We ran HSE06@PBE on CSi3O8 (C2/m) and found that its theoretical direct band gap is 5.216 eV. When In2GaAlSe6 (P-6m2) is calculated with LDA (remark: without LO-TO splitting), the highest Γ-point phonon frequency is 359 cm⁻¹. We ran MACE-MPA-0 (machine-learned potential) on ZrNb5 intermetallic (P2/m) (ε_[010] = +0.75%, uniaxial) and found that its cell volume per atom is 19.0 A^3/atom. When Y2NAs (P3m1) is calculated with r2SCAN, the reciprocal of the direction-averaged inverse hole effective mass is 1.369 m_e. When Mg2CdAsP (Pmm2) (-1.2% uniaxial strain along [010]) is calculated with PBEsol, the maximum distance from As to its first-shell neighbors is 2.774 Å and the mean lateral strain ε_lat is 0.311 %. We ran LDA on GeBiSbTe4 (C2/m) (+1% biaxial strain parallel to (010)) (remark: doubtful: the average over energy may be far from the value at the Fermi level itself, and can even change the other way) and found that its density of states within about 0.4 eV of the Fermi energy is 0.440 states/eV per atom. We ran PBE on a free-standing 2D crystal of tantalum tin selenide TaSnSe4 (uniaxial Δa/a0 = +3%, with a the shortest lattice vector) and found that its vacuum work function is 5.26 eV. We ran PBE+U on Eu2Zn5Pb intermetallic (Cmcm) and found that its maximum site-projected spin moment is 6.760 Bohr magnetons.